[DFT-PBEsol] P21/c monoclinic HfO₂ with 12.5% Y and 6.25% Si cation-site substitution and 3.12% compensating O-site vacancies, stress-free, one quasi-random Hf26Y4Si2O62 cell (remark: not checked against measurements): calculated energy gap (counting any defect levels) = 3.75 eV
[transition-state theory on optB88-vdW//r²SCAN+rVV10] amorphous Al₂O₃ with 7.2 OH/nm², reaction Mo(CO)6 → Mo(CO)5* + CO at a full inhibitor layer of butylphosphonic acid (bound by BuPO3H2 + OH* → PC4H10O3* + H2O; 5.4 per nm²), 1.11 nm² cell, gas at 10 Pa (remark: not checked against measurements; a structure isn't fully relaxed; from a constrained structure, not a true saddle; one patch of a glass that a learned potential made; the final products' energy is unknown; the reference layer relaxed to a lower form; the slab has a lower form; with estimated vibrations): log10 of the site-normalised net rate (s⁻¹) at 150 °C, parallel reactions not considered = -142.9, log10 of the site-normalised net rate (s⁻¹) at 250 °C, parallel reactions not considered = -115.7, log10 of the site-normalised net rate (s⁻¹) at 350 °C, parallel reactions not considered = -97.1